r²SCAN run on BiAl2SbO8 in Cmmm, temperature: 600 K finished: lattice thermal conductivity (a) = 12 W/(m K), lattice thermal conductivity (b) = 8.5 W/(m K), lattice thermal conductivity (c) = 12 W/(m K)
r²SCAN run on Pd5Cu4 in I4/mmm finished: plasma energy = 5.7 eV, root mean square Fermi speed = 0.52 ×10⁶ m/s, states of both spins at Fermi level = 0.62 per eV per atom, electron phonon coupling lambda = 0.14, transport electron phonon coupling = 0.16, phonon energy below which half of the transport coupling lies = 15 meV